Within DFT (r2SCAN), a Cl interstitial paired with substitutional C in elemental silicon (charge +1, C1 symmetry, atom: the defect's C, with 4 Si as neighbours) is found to have an on-site force constant along the stiffest axis (all other atoms fixed) of 16.5 eV/Å², a second-largest eigenvalue of the single-atom Hessian (all other atoms frozen) of 13.2 eV/Å² and an on-site IFC (softest axis, other atoms fixed) of 12.6 eV/Å².